amorphous Si3N4, reaction Si-N + HCl → Si-Cl + H-N of one molecule with one Si-N bond, at one 1.66 Å bond picked for a low product, with the attacked Si bonded to 4 N, and the leaving N to 3 Si at angles of 113° and 121° to the bond by r2SCAN+rVV10 (remark: this method missed its lab check on reaction energies; a learned potential made the glass; other bonds change too; the molecule splits at another bond first; the attacked bond doesn't fully break) → energy of reaction from the separated gas molecule and glass, negative when energetically favored -0.13 eV
a-In–Ga–Zn–O with cation ratio In:Ga:Zn = 1:1:2, O atom (bonded to 1 In, 1 Ga and 1 Zn at 1.89 to 2.06 Å), defect-free, melt-quenched sample 6 by HSE06 on r2SCAN geometries (remark: such values missed their lab check; a learned potential made the glass) → NQCC C_Q for ¹⁷O 3.75 MHz
gaseous SnH3(NCO), name: trihydrido(isocyanato)tin by ωB97M-V//ωB97X-D3(BJ) → energy of the optimised cation relative to the vertically ionised molecule -0.40 eV
gaseous hexacarbonylmolybdenum (Mo(CO)6), Mo atom (bonded to 6 C), molecule in vacuo by RPBE ΔSCF on r2SCAN+rVV10 geometries (remark: its lab check passed, but lacked some of these elements; its calibration, in a metal, may not carry over; less sure for a transition metal in a compound) → molybdenum 3d5/2 ionisation energy referred to the vacuum level and calibrated against one measured line 234.71 eV
dissociation of an isolated MoCl<sub>6</sub> molecule into MoCl<sub>5</sub> and Cl⁻ upon capture of a free electron by B2GP-PLYP-D3(BJ)//ωB97X-D3(BJ) (remark: not checked against measurements) → thermodynamic threshold energy at 0 K -1.90 eV
hydroxylated α-Al<sub>2</sub>O<sub>3</sub>(0001) slab carrying 15.3 bridging OH groups per square nanometer of surface, surface Al atom (bonded to 5 O, and to N of the adsorbate; 0.9 Å below the adsorbate-free surface's top heavy atom) beside the adsorbed product of the step OH* + aniline → NHPh* + H2O, θ = 0.73 nm⁻² by HSE06 ΔSCF on r2SCAN+rVV10 geometries (remark: its calibration, in a metal, may not carry over; the product may have lower forms) → Al 2p3/2 XPS binding energy referred to the vacuum level of the surface before adsorption and calibrated to a single measured peak 77.09 eV
pristine Ru(0001), reaction Ru(dmpd)2 → C14H21Ru* + H* (by C-H scission; Ru(dmpd)2 = bis(2,4-dimethylpentadienyl)ruthenium), supercell area of 1.01 nm² by optB88-vdW//r2SCAN+rVV10 (remark: r2SCAN+rVV10 missed its lab check on barriers; crowded by its periodic images; the adsorbed molecule has a nearly broken bond) → activation energy from the adsorbed state 0.10 eV
Be + Sc system (two neutral atoms in free space), b = 0 trajectory on the lowest electronic state found, as a function of relative translational energy by scalar-relativistic PBE0 (remark: not checked against measurements) → closest-approach distance at 1000 eV 0.2814 Å, closest-approach distance at 3000 eV 0.1594 Å
the (31-44) twin boundary in WC-type TaN by DFT-r2SCAN (remark: not checked against measurements) → perfect-crystal cleavage energy for the planes of the boundary 6.68 J/m^2
the gas-phase dissociation InMe2(OH2)⁺ → InMe(OH2)⁺ + CH3 by ωB97M-V//ωB97X-D3(BJ) (remark: not checked against measurements) → energy change on dissociation at 0 K 2.85 eV
ALD surface step Al(N(CH3)2)Cl2* → AlCl2* + N(CH3)2* on the Al/Ni-terminated NiAl(110) slab by harmonic transition-state theory on RPBE//rev-vdW-DF2 → log₁₀ of the forward rate constant k<sub>f</sub> (s⁻¹) at 200 °C 4.9, log₁₀ of the forward rate constant k<sub>f</sub> (s⁻¹) at 300 °C 6.5, log₁₀ of the forward rate constant k<sub>f</sub> (s⁻¹) at 400 °C 7.6, log10 of the reverse rate constant in s⁻¹ at 300 °C, per site at unit coverages 12.0, log10 of the reactive uptake coefficient per gas-surface collision at T = 300 °C -4.3
perovskite-type KNbO<sub>3</sub>, P4mm phase, (001) film, biaxial strain of -3%, a ≤ b in pseudocubic notation by DFT (LDA) (remark: the same calculation in r2SCAN+rVV10 missed its lab check; the cell is polar, so this may be a frozen ferroelectric's response; r2SCAN+rVV10 missed a lab check of how strain shifts anatase's soft mode) → soft TO mode frequency for E ∥ a 144 1/cm, soft TO mode frequency for E ∥ b 144 1/cm, soft-mode frequency along the c axis 190 1/cm, soft-mode fraction of the ionic dielectric tensor component ε<sub>ion</sub>,aa 0.86, soft-mode fraction of the ionic dielectric constant along b 0.86, Δε<sub>soft</sub>/ε<sub>ion</sub> along c 0.15